DFT results

formula, system, theory, remark, length of the shortest gallium–oxygen bond [Å], longest Ga-O bond distance [Å], d(Ga–C_ads) [Å]
bare non-crystalline InGaZnO4, "surface Ga atom (bonded to 3 O, and to C of the adsorbate; 1.8 Å below the adsorbate-free surface's top heavy atom) beside intact adsorbed C2H4, at a coverage of 0.86/nm²", r²SCAN+rVV10, "one small patch, and a learned potential made the glass; a bond of the surface opens", 1.86, 1.92, 1.95